gallium(III) arsenide (F-43m), interstitial Cu at the As core of the Lomer edge dislocation, Burgers vector 1/2⟨110⟩, line along ⟨110⟩, glide plane (001), core structure: 5/7 ring, one defect per 16.0 Å of line by DFT (r2SCAN) (remark: this method missed its lab check in Si; the clean dislocation would itself be charged; includes the potential of a charged line, which depends on the cell; the crystal between the cell's cores is strongly sheared) => binding energy to the dislocation (positive if they attract, Fermi level 47% of the way up the gap, charge -1 at the core and +1 in the bulk) 0.42 eV
hydroxylated monoclinic HfO2(-111) with 2.3×10¹⁴ cm⁻² terminal and 2.3×10¹⁴ cm⁻² bridging OH groups, reaction O-H* + Ir(acac)3 → O-Ir(acac)2* + Hacac (first ligand exchange), lateral cell area of 1.31 nm² by r²SCAN+rVV10 (remark: not checked against measurements; a structure isn't fully relaxed; that state lies past the path's highest saddle) => adsorption energy before reaction (negative if bound) -2.20 eV
reduced-density amorphous InGaZnO4 (ρ = 5.53 g cm⁻³), O atom (bonded to 2 In and 2 Zn; 2.58 Å from the defect) at an O vacancy holding two H (charge 0; as two H on metals; the missing O was bonded to 2 In, 1 Ga and 1 Zn; nearest metals Ga at 1.7 Å, Zn at 2.1 Å, In at 2.5 Å, In at 2.8 Å and Ga at 2.9 Å) by DFT (r2SCAN) (remark: such values missed their lab check; a learned potential made the glass) => quadrupole coupling C_Q of ¹⁷O -1.83 MHz, field-gradient asymmetry η 0.66
germanium (space group Fd-3m) substitutionally doped with bismuth to 8.1×10²⁰ atoms/cm³ (1.85 atomic percent), periodic arrangement of neutral dopant atoms, undoped bulk r2SCAN cell dimensions, without spin-orbit coupling, E_CBM evaluated at L by LAK on r²SCAN geometries (remark: not checked against measurements) => energy of the conduction valley at Γ relative to the band edge (undoped host) 0.032 eV, change on doping in the energy of the conduction valley at Γ relative to the band edge 0.052 eV, energy of the conduction valley at 0.81 of the way from Γ to X relative to the band edge (undoped host) 0.300 eV, change on doping in the energy of the conduction valley at 0.81 of the way from Γ to X relative to the band edge -0.035 eV